Task: estimate the DFT-HSE06 result for Hg₂MoTe₂O₈ (C2/c).
Answer: calculated Eg (direct) 4.20 eV, bandgap calculated with spin–orbit coupling (SOC) 4.03 eV, volumetric mass density 4.55 g/cm3 and energy above the convex hull of competing phases 22 meV/atom